First-principles data

compound & space group & system & method & theoretical bandgap [eV] \\
\hline
Al$_4$Pd$_2$Mn & R-3m, no. 166 & spins alternating (10-11) planes & HISS & 0.00 \\